Calculated properties

| compound | space group | system | functional | remark | formation energy [eV] |
|---|---|---|---|---|---|
| Tl<sub>2</sub>SiSe<sub>3</sub> | P-1 | neutral Se vacancy (site 2 of 3), 36-atom cell, from the pure elements | DFT-PBEsol | - | 1.8 |
| Ti<sub>2</sub>Rh<sub>9</sub>Cu | P4/mmm | neutral Rh vacancy (site 4 of 4), 48-atom cell, from the pure elements | DFT-PBEsol | - | 2.1 |
| Hf<sub>2</sub>Nb<sub>2</sub>CN<sub>3</sub> | P4/mmm | neutral Nb vacancy, 32-atom cell, from the pure elements | DFT-HSE06 | doubtful: it includes the strain energy of another functional's geometry | 1.9 |
| PuCl<sub>3</sub> | P6<sub>3</sub>/m | neutral Pu vacancy, 24-atom cell, Pu-rich | MACE-MPA-0 (machine-learned potential) | - | 6.9 |
| Hf<sub>3</sub>Pd<sub>4</sub>Ge<sub>2</sub>Si<sub>2</sub> | C2/m | neutral O in an interstitial position, 33-atom cell, from the pure elements | OFR2 | doubtful: it includes the strain energy of another functional's geometry | -2.4 |
| ScZrNi<sub>2</sub> | Fm-3m | neutral Zr on the Ni site, 32-atom cell, from the pure elements | DFT-PBEsol | doubtful | 2.6 |
| Co<sub>2</sub>PtNi<sub>2</sub>Al<sub>5</sub> | P4mm | neutral Pt on the Co site (site 2 of 2), 40-atom cell, from the pure elements | DFT-r2SCAN | - | -1.2 |
| W<sub>2</sub>N<sub>3</sub> | Cm | neutral interstitial W, 30-atom cell, W-rich | DFT-HSE06 | doubtful: it includes the strain energy of another functional's geometry | 1.9 |
| SnSi<sub>4</sub>CGe<sub>4</sub> | I-4m2 | neutral Si on the C site, 50-atom cell, from the pure elements | PET-OMat-S (machine-learned potential) | - | -2.5 |
| YbCu<sub>4</sub>Cd | F-43m | neutral Yb on the Cd site, 24-atom cell, from the pure elements | DFT (LDA) | doubtful: it includes the strain energy of another functional's geometry | -0.6 |
| FrRb2Ag3Sb2 | R-3m | neutral Fr vacancy, 32-atom cell, from the pure elements | DFT-r2SCAN | - | 2.2 |
| La<sub>2</sub>AgCu<sub>4</sub>Ge<sub>3</sub> | P-4m2 | neutral La vacancy, 30-atom cell, from the pure elements | r2SCAN+SOC | doubtful: it includes the strain energy of another functional's geometry | 4.5 |